F atom elimination from GeF<sub>2</sub>(NH<sub>2</sub>) upon gas-phase electron capture to leave the GeF(NH<sub>2</sub>)⁻ anion
functional: PBE0-D3(BJ)//ωB97X-D3(BJ)
remark: not checked against measurements
thermochemical threshold energy at 0 K: 2.94 eV

gas-phase dissociative electron attachment e⁻ + HfCl(OEt) → HfCl + OEt⁻
functional: B2GP-PLYP-D3(BJ)//ωB97X-D3(BJ)
remark: not checked against measurements; the spin-orbit correction may lower a closed shell slightly too much; spin-contaminated
thermochemical threshold energy at 0 K: 3.92 eV

Br⁻ formation from gaseous MoBr<sub>2</sub> by electron-induced ion-pair dissociation, leaving MoBr⁺
functional: CCSD(T)//ωB97X-D3(BJ)
remark: not checked against measurements
thermochemical threshold energy at 0 K: 8.12 eV

gas-phase ion-pair formation e⁻ + GaMe2(PH3) → GaMe2⁻ + PH3⁺ + e⁻
functional: PBE0-D3(BJ)//ωB97X-D3(BJ)
remark: not checked against measurements
thermochemical threshold energy at 0 K: 9.20 eV

formation of the GaH(NH<sub>2</sub>)⁺/NH<sub>2</sub>⁻ ion pair in electron collisions with free GaH(NH<sub>2</sub>)<sub>2</sub> molecules
functional: r²SCAN-D4//ωB97X-D3(BJ)
remark: not checked against measurements
thermochemical threshold energy at 0 K: 10.05 eV

gas-phase ion-pair formation e⁻ + Zr(NMe2)2(OH)2 → Zr(NMe2)(OH)2⁺ + NMe2⁻ + e⁻
functional: PBE0-D3(BJ)//ωB97X-D3(BJ)
remark: not checked against measurements
thermochemical threshold energy at 0 K: 8.99 eV

the gas-phase dissociative electron attachment e⁻ + PtBr3 → PtBr2 + Br⁻
functional: CCSD(T)//ωB97X-D3(BJ)
remark: not checked against measurements
thermochemical threshold energy at 0 K: -1.74 eV

dissociative electron capture by gaseous CuCl(OH) to give Cu(OH) + Cl⁻
functional: r²SCAN-D4//ωB97X-D3(BJ)
remark: not checked against measurements; the double hybrid and the other functionals disagree
thermochemical threshold energy at 0 K: 0.08 eV

dissociative attachment (e + Bi(OH) → OH⁻ + Bi, gas phase)
functional: ωB97M-V//ωB97X-D3(BJ)
remark: not checked against measurements
thermochemical threshold energy at 0 K: 1.06 eV

gas-phase dissociative electron attachment e⁻ + SnH3(SMe) → SnH3⁻ + SMe
functional: ωB97M-V//ωB97X-D3(BJ)
remark: not checked against measurements
thermochemical threshold energy at 0 K: 1.02 eV

Cl⁻ formation from gaseous SiCl<sub>3</sub>(NSi<sub>2</sub>H<sub>6</sub>) by electron-induced ion-pair dissociation, leaving SiCl<sub>2</sub>(NSi<sub>2</sub>H<sub>6</sub>)⁺
functional: B2GP-PLYP-D3(BJ)//ωB97X-D3(BJ)
remark: not checked against measurements
thermochemical threshold energy at 0 K: 8.03 eV

the gas-phase dissociative ionization e⁻ + Se(SiMe3)Cl → Se(SiMe3)⁺ + Cl + 2 e⁻
functional: ωB97M-V//ωB97X-D3(BJ)
remark: not checked against measurements
thermochemical threshold energy at 0 K: 11.05 eV